First-principles data

We ran DFT (PBEsol) on B substituting for C in Hf4C2AsTe (P-6m2) (1 in 8) and found that its density of states within about 0.4 eV of the Fermi level is 0.387 states/eV per atom.

We ran rev-vdW-DF2 on a neutral Ti vacancy defect in Ti3Zn2N (P4132) (24-atom host supercell) and found that its density of states within about 0.4 eV of the Fermi level is 0.857 states/eV per atom.

When a neutral Ge-on-Al antisite in YAlGe (I4/mmm) (30-atom host supercell) is calculated with HSE06 hybrid DFT, the density of states within about 0.4 eV of the Fermi level is 0.348 states/eV per atom.

When a neutral Ru vacancy defect in RuNiCuAl3 (P3m1) (36-atom host supercell) is calculated with DFT (PBEsol), the density of states within about 0.4 eV of the Fermi level is 0.413 states/eV per atom.

When Sr2Pt3AgAl4 (P-4m2) is calculated with SOGGA, the density of states within about 0.4 eV of the Fermi level is 0.546 states/eV per atom.

We ran HSE06 hybrid DFT on a substitutional Cu impurity at the Pt site (13-fold site) in Pt2PdGe (Fmmm) (on 1 of 16 sublattice sites) and found that its density of states within about 0.4 eV of the Fermi level is 0.207 states/eV per atom.

When TiMoSiC3 (P3m1) is calculated with DFT (PBEsol), the density of states within about 0.4 eV of the Fermi level is 0.238 states/eV per atom.

We ran vdW-DF on a substitutional Ir impurity at the Sc site in discandium carbide (Sc2C) (P-3m1) (on 1 of 18 sublattice sites) and found that its density of states within about 0.4 eV of the Fermi level is 0.717 states/eV per atom.

When GdPdSn (P-62m) is calculated with BEEF-vdW (remark: doubtful: the average over energy may be far from the value at the Fermi level itself, and can even change the other way), the density of states within about 0.4 eV of the Fermi level is 0.842 states/eV per atom and the spin polarisation near the Fermi level is -53.70 %.

We ran r2SCAN meta-GGA on a neutral Al vacancy defect (site 1 of 4) in IrCu2Al9 (P4/mmm) (48-atom host supercell) and found that its density of states within about 0.4 eV of the Fermi level is 0.319 states/eV per atom.

We ran HSE06 hybrid DFT on neutral interstitial C in Sc2ZrGa9 (P4/mmm) (48-atom host supercell) and found that its density of states within about 0.4 eV of the Fermi level is 0.303 states/eV per atom.

As measured, TiCu (amorphous) has a Young's modulus of 98.1 GPa. When δ-TiCu is calculated with vdW-DF-cx, the density of states within about 0.4 eV of the Fermi level is 1.137 states/eV per atom, the shear modulus (Hill average) is 25.20 GPa, the Young's modulus (Hill average) is 71.19 GPa, the elastic constant C11 is 135.4 GPa, the elastic constant C12 is 133.1 GPa and the elastic constant C13 is 127.8 GPa.

We ran DFT-LDA on neutral interstitial H in TiTa2VSi8 (C2) (36-atom host supercell) and found that its density of states within about 0.4 eV of the Fermi level is 0.441 states/eV per atom.

When a neutral Mo-on-Ta antisite in Ti2TaMo2 (R-3m) (35-atom host supercell) is calculated with r2SCAN meta-GGA, the density of states within about 0.4 eV of the Fermi level is 1.044 states/eV per atom.

We ran OFR2 on SnGeSb3O10 (C2) (remark: doubtful: the average over energy may be far from the value at the Fermi level itself, and can even change the other way) and found that its density of states within about 0.4 eV of the Fermi level is 0.175 states/eV per atom.

When a neutral Mg-on-Rh antisite (site 1 of 2) in MgRh2Ni (I-4m2) (32-atom host supercell) is calculated with OFR2, the density of states within about 0.4 eV of the Fermi level is 0.969 states/eV per atom.

When SrCaCuGe2Si (Fmmm) is calculated with HSE06 hybrid DFT, the density of states within about 0.4 eV of the Fermi level is 0.155 states/eV per atom.

When a neutral Ir-on-Mn antisite in NbMnRuIr (F-43m) (32-atom host supercell) is calculated with DFT (PBEsol), the density of states within about 0.4 eV of the Fermi level is 0.642 states/eV per atom, the spin polarisation near the Fermi level is 18.90 %, the net spin moment of the cell is 31.87 μB and the largest spin moment on one atom is 3.631 μB.

We ran MS0 on a substitutional K impurity at the Cs site in Cs2NbClI5 (I4mm) (K doping level: 12.5%) and found that its density of states within about 0.4 eV of the Fermi level is 0.653 states/eV per atom.

We ran HSE06 hybrid DFT on a neutral Zn-on-Pt antisite (4-fold site) in Pt7ZnSi2 (I4/mmm) (30-atom host supercell) and found that its density of states within about 0.4 eV of the Fermi level is 0.312 states/eV per atom.

When a neutral Nb-on-Pt antisite (next to 12 Pt) in NbPt7 (C2/m) (32-atom host supercell) is calculated with DFT (PBEsol), the density of states within about 0.4 eV of the Fermi level is 0.719 states/eV per atom.

We ran r2SCAN meta-GGA on a neutral Y vacancy defect (next to 3 Ga, 12 Rh and 1 Y) in Y3Rh8Ga (Cm) (36-atom host supercell) and found that its density of states within about 0.4 eV of the Fermi level is 0.799 states/eV per atom.

We ran DFT (PBEsol) on Mg2ZrPt3 (P-3m1) and found that its density of states within about 0.4 eV of the Fermi level is 0.489 states/eV per atom.

We ran DFT (PBEsol) on a neutral Al vacancy defect (site 2 of 5) in Pt3NiCuAl7 (Amm2) (24-atom host supercell) and found that its density of states within about 0.4 eV of the Fermi level is 0.440 states/eV per atom.